First-principles data

| compound | system | functional | remark | result |
|---|---|---|---|---|
| substrate-free (0001) slab of 6 cation planes cut from hexagonal La₂O₃ (space group P-3m1) | (hkl) relative to a 3.9 Å × 3.9 Å × 6.1 Å cell, 2 × 2 in-plane supercell, adsorbate-free, 1 Sc on La sites per 53 Å² cell, dopants in the slab's central layers | r2SCAN+rVV10 | not checked against measurements | average effective coordination number (ECN) of scandium atoms 4.0; mean Sc–ligand bond length 2.042 angstrom; average q_Bader(Sc) 2.03 e; average change in host bond vectors far from the dopant sites 0.04 angstrom |
| a free-standing (100) film of 6 cation layers cut from polar orthorhombic (Pca21) ZrO2 | polar axis c, 1×2 cell, bare, doped with 2 Sc for Zr and 1 O vacancy per 51 Å² cell, dopants in the outermost cation layer | r2SCAN+rVV10 | not checked against measurements; the doped film is only metastable | average effective coordination number (ECN) of scandium atoms 4.1; mean Sc–ligand bond length 1.988 angstrom; average q_Bader(Sc) 2.04 e; closest Sc···Sc contact distance 3.73 angstrom; min. V_O–Sc spacing 2.43 angstrom; average change in host bond vectors far from the dopant sites 0.01 angstrom |